* BaSn3S4 (space group R3m): a fit to the RPA's screening (on r2SCAN's bands) screening wavenumber 1.21 Å⁻¹
* CdGa2Se4 (space group R-3m): a fit to the RPA's screening (on r2SCAN's bands) screening wavenumber 1.20 Å⁻¹
* KBeP (space group P63/mmc): a fit to the RPA's screening (on r2SCAN's bands) screening wavenumber 1.20 Å⁻¹
* NaH (space group Fm-3m): a fit to the RPA's screening (on r2SCAN's bands) screening wavenumber 1.10 Å⁻¹
* rock salt NaBr (space group Fm-3m): a fit to the RPA's screening (on r2SCAN's bands) screening wavenumber 1.16 Å⁻¹
* CsH (space group Cmcm): a fit to the RPA's screening (on r2SCAN's bands) screening wavenumber 1.15 Å⁻¹
* ilmenite CdSnO3: a fit to the RPA's screening (on r2SCAN's bands) screening wavenumber 1.42 Å⁻¹
* Cs2Sn2O3 (space group Pm-3m): a fit to the RPA's screening (on r2SCAN's bands) screening wavenumber 1.18 Å⁻¹